{"compound": "Li2Sn2Se3", "space_group": "P-1", "system": "Mg substituting for Li, 1 in 10", "method": "PET-OMat-S (machine-learned potential)", "substitution energy [eV]": 0.35}
{"compound": "BaScAuTe3", "space_group": "Cmcm, No. 63", "method": "PBEsol", "formation energy per atom [eV per atom]": -1.13}
{"compound": "Na4InRh3Se8", "space_group": "R-3m, No. 166", "method": "TPSS", "remark": "doubtful: it includes the strain energy of another functional's geometry", "ΔH_mix relative to NaRhSe2 (R-3m) and NaInSe2 (R-3m) [meV/atom]": 14.20}
{"compound": "USeTe", "space_group": "Pnma, No. 62", "system": "(110)-oriented surface, 3.7 Å thick film", "method": "PBEsol+SOC", "largest local spin magnetic moment μ_spin [μ_B]": 1.914, "maximum absolute local orbital moment [μ_B]": 3.590}